a freestanding ZrO₂ membrane with (001) faces and 6 cation layers, derived from the polar oIII polymorph (Pca2_1) (polar axis c, 1×2 cell, with 2 × (OH⁻ added on the positive face and H⁺ added on the negative face), doped with 1 Si for Zr per 53 Å² cell, dopants in the middle layers) was studied in r2SCAN on r2SCAN+rVV10 geometries (remark: not checked against measurements; sensitive to the arrangement of H; its sign can depend on which middle layer the dopants took), where its doping-induced change in the vacuum level difference (positive polar surface minus negative polar surface) equals 0.96 eV. Within DD-PBE0 on r2SCAN geometries, an extra Co atom in fluorosilicate glass (SiOF) with 7% F (charge 0, mean over cells' lowest sites) (remark: not checked against measurements; the glass is a bond-switching model; an electronic state is unsure) is found to have a solution energy (atomic Co reference) of 0.07 eV. the gas-phase reaction Hf(nPr)Cl3 → HfHCl3 + propene was studied in CCSD(T)//PBE0-D3(BJ) (remark: not checked against measurements), where its molar enthalpy of reaction, Δ_rH_m, at 298 K equals 125.8 kJ/mol. Within rev-vdW-DF2//r2SCAN+rVV10, the reaction HF(g) → HF(surface, split or whole) on rearranged F-containing amorphous HfO₂ after adsorption of 1.7 HF/nm² (in-plane supercell area: 1.20 nm2) (remark: not checked against measurements; a rebuilt layer, which a real surface needn't reach; one patch of a glass that a learned potential made) is found to have an average reaction energy from zero to this coverage of -1.21 eV and an interval-averaged reaction energy (coverage from 0.8/nm² to the current coverage) of -1.33 eV. Within scalar-relativistic ωB97M-V, an isolated pair of neutral P and Tl atoms (lowest electronic state found, relative to the separate atoms) (remark: not checked against measurements) is found to have an energy relative to the separated atoms at R = 0.6 Å of 993.1 eV, an energy relative to the separated atoms at R = 0.7 Å of 597.9 eV, an energy relative to the separated atoms at R = 0.8 Å of 364.4 eV and an energy relative to the separated atoms at R = 0.9 Å of 223.7 eV. Within ωB97M-V/C-PCM//B3LYP-D4, Zr–O bond cleavage in ZrF₃-OZr(OH)₃ (a cluster model of ZrO₂) by F⁻ in aqueous solution (with 3 more explicit water molecules and 1 mol dm⁻³ etchant, entering group attaches to the metal first, not the most favourable route found) (remark: this method missed its lab check; the metal has fewer neighbors than in many solids, so may react far more easily than its film; the metal may hold too few waters; ωB97M-V's barriers on metals are below measured ones; forms with a further bridge, which can be much lower, were left out) is found to have a ΔG‡(25 °C, largest rise from reactants or any earlier minimum) of 81.3 kJ/mol. gaseous In(tBu)2 (name: bis(tert-butyl)indium) was studied in ωB97M-V without VV10//ωB97X-D3(BJ) (remark: not checked against measurements), where its mean static electronic polarisability equals 23.8 Å³. the gas-phase ion-pair formation e⁻ + AlH(vinyl) → Al(vinyl)⁺ + H⁻ + e⁻ was studied in CCSD(T)//ωB97X-D3(BJ) (remark: not checked against measurements), where its 0 K thermochemical limit for the reaction equals 9.12 eV. Within B2GP-PLYP-D3(BJ)//ωB97X-D3(BJ), the gas-phase reaction e + RhBr → Rh⁺ + Br + 2e (remark: not checked against measurements; includes a large, rough spin-orbit shift; an atom's spin-orbit lowering may be too small) is found to have a 0 K thermochemical limit for the reaction of 10.46 eV. Within r2SCAN+rVV10, a 4-atom Pd cluster on Ta(110) (lowest form found, unreacted with the surface) (remark: this method missed its lab check; this method wrongly makes the bulk metal magnetic) is found to have an E_form per atom (vs. bulk metal) of -1.07 eV. Within HSE06 on r2SCAN geometries, an O atom (of a hydroxyl; neighbours Ga at 2.09 Å (which has 5 O), In at 2.11 Å (5 O), Zn at 2.23 Å (5 O); H at 0.991 Å; 0.99 Å from the defect) at interstitial H (charge +1; as a hydroxyl; nearest metals In at 2.5 Å, Ga at 2.6 Å, Ga at 2.7 Å, Zn at 2.7 Å and In at 3.0 Å) in amorphous-phase InGaZnO₄ (remark: such values missed their lab check; a learned potential made the glass) is found to have a ¹⁷O C_Q of -4.77 MHz and an asymmetry parameter η of the electric field gradient tensor of 0.89. An ordered monolayer of the thiol C12H26S (R-SH → RS* + ½ H2, R = dodecyl) on clean Mo(110) single-crystal surface (4.77 molecules/nm², 1 per cell) was studied in r2SCAN+rVV10 on rev-vdW-DF2 geometries (remark: not checked against measurements), where its per-molecule reaction energy ΔEr (from the uncoated surface and gaseous reactant, ΔEr < 0 favorable) equals -3.60 eV and its work function of the bare surface equals 4.76 eV. wz-Al₀.₇₅Sc₀.₂₅N:Mg,Zr with 2.08% Mg and 2.08% Zr as percentages of all cation sites (fully relaxed Al₃₄Sc₁₂ZrMgN₄₈ supercell, one special quasi-random structure) was studied in hybrid DFT (HSE06) (remark: the same calculation in r2SCAN+rVV10 missed its lab check), where its kt2 (electromechanical coupling) equals 16.8 %. An H atom (neighbours In at 1.77 Å (which has 5 O), In at 2.18 Å (5 O); nearest O at 2.21 and 2.58 Å) at interstitial H (charge -1; as H on metal; nearest metals In at 1.8 Å, In at 2.2 Å, In at 2.5 Å, In at 3.0 Å and In at 3.1 Å) in amorphous In-Ga-O with In:Ga = 3:1 was studied in LAK on r2SCAN geometries (remark: such values missed their lab check, which had only other elements; a learned potential made the glass; usually not the lowest form at this charge), where its C_Q(²H) equals 0.047 MHz and its asymmetry parameter η of the electric field gradient tensor equals 0.30. LaIr5 (P6/mmm) (r2SCAN structure) was studied in r2SCAN + Boltzmann transport with a constant mean free path (remark: not checked against measurements), where its orbital magnetoresistance with the field perpendicular to the current (three-axis average, field × mean free path = 100 T nm) equals 3.2 %, its orbital magnetoresistance with the field perpendicular to the current (three-axis average, field × mean free path = 1000 T nm) equals 70 %, its ordinary (orbital) longitudinal magnetoresistance averaged over three axes at a field–mean-free-path product of 100 T nm equals 1.6 % and its ordinary (orbital) longitudinal magnetoresistance averaged over three axes at a field–mean-free-path product of 1000 T nm equals 23 %. the ligand-exchange reaction [Cu(H₂O)₄]⁺ + C₂H₈N₂ → [Cu(C₂H₈N₂)(H₂O)]⁺ + 3 H₂O in aqueous solution (ligand, in any protonation state: ethylenediamine) was studied in r2SCAN-D4/SMD//B3LYP-D4 with 12 explicit outer waters (remark: the same calculation in ωB97M-V/SMD missed its lab check; the method's mean absolute error on like measurements is 1.9 log units; a structure keeps a stray imaginary mode), where its log10 of the association constant at 25 °C equals 7.7. Within r2SCAN with HSE06 band edges, the point defect C_Zn in B4 ZnO (best-case growth conditions for incorporation, μ_C = 0 eV and μ_Zn = -0.99 eV with the elemental standard states as zero) (remark: not checked against measurements) is found to have an E_f(q = +2, EF = E_VBM) of -1.11 eV and a defect formation energy with EF halfway between the VBM and CBM of 1.43 eV. Within ωB97M-V//ωB97X-D3(BJ), the loss of F⁻ from XeF₂ on gas-phase electron attachment to leave neutral XeF (remark: not checked against measurements) is found to have a 0 K thermochemical limit for the reaction of -1.12 eV. one Ni atom on a free-standing 1H-TaS₂ monolayer with a top-bottom S vacancy pair at the closest possible separation was studied in rev-vdW-DF2 (remark: not checked against measurements), where its penetration barrier through the sheet from the landing site equals 0.85 eV. the reaction SiH2OC(CH3)(CHC(CH3)(O))* → SiHOC(CH3)(CHC(CH3)(O))* + H* on Si-terminated PtSi(011) (axes b < a < c) was studied in rev-vdW-DF2 (remark: this method missed its lab check; an earlier saddle may be higher; no saddle was found on the path), where its top of the proposed energy profile, referenced to the adsorbed reactant equals 0.00 eV. The point defect C_O in monoclinic Ga₂O₃ (charge +1, spin 1/2, on the O site with 3 Ga at a mean 1.87 Å, about Cs symmetry, nucleus: Ga with 5 O at 1.91 to 2.10 Å and 1 C at 2.27 Å, 2.27 Å from the atom with the most spin) was studied in hybrid DFT (HSE06) (remark: this charge is never the stable one; the isotropic part lacks core polarization), where its A_iso(⁶⁹Ga) equals 220 MHz and its ⁶⁹Ga anisotropic hyperfine parameter b (A∥ = a + 2b) equals 29.6 MHz. Cr on Al's site in alpha-AlF3 (R-3c) was studied in DD-RSH-CAM (remark: this method missed its lab check on levels), where its zero-phonon transition energy for hole capture by the q = -1 defect equals 11.09 eV, its relaxation energy E_rel (hole capture, initial charge -1) equals 2.23 eV, its mean phonon energy ħω for hole capture at q = -1 equals 76 meV, its lower bound on the Huang–Rhys factor S for hole capture in charge state -1 equals 29.3, its classical activation energy for non-radiative capture of a hole by the defect with charge -1 equals 8.79 eV and its emission maximum assuming radiative hole capture by a center of charge -1 equals 8.86 eV. Lu,Ta-codoped polar orthorhombic ZrO₂ (Pca2₁) with 3.12% Lu and 3.12% Ta on the cation sites (stress-free, one Zr₃₀LuTaO₆₄ SQS, homogeneous ferroelectric reversal, oxygen shifting across the cation planes via the Pbcm phase) was studied in r2SCAN+rVV10, where its mean anion displacement relative to the cations equals 0.696 angstrom and its path-averaged effective charge of an anion equals -2.02 e. An O atom (bonded to 3 In and 1 Zn; 3.38 Å from the defect) at an O vacancy holding one H (charge -1; as H on metal; the missing O was bonded to 3 Ga; nearest metals In at 1.6 Å, Zn at 1.7 Å, In at 2.6 Å, Ga at 2.7 Å and Zn at 3.9 Å) in amorphous In-Ga-Zn oxide (In:Ga:Zn = 1:2:1) was studied in HSE06 on r2SCAN geometries (remark: such values missed their lab check; a learned potential made the glass; metals trap two of the electrons, and in HSE06 such forms are almost never as stable as charge +1), where its ¹⁷O C_Q equals -2.51 MHz.